When a film of TiSi(001) (Pnma) on Al2TiO5(011) (Cmcm) is calculated with r2SCAN+rVV10 (remark: this method failed a lab check: work of separation), the work of separation is 1.11 J/m².